Computed values

ULiNaO4 (Pmc21); HSE06; calculated smallest direct gap: 3.97 eV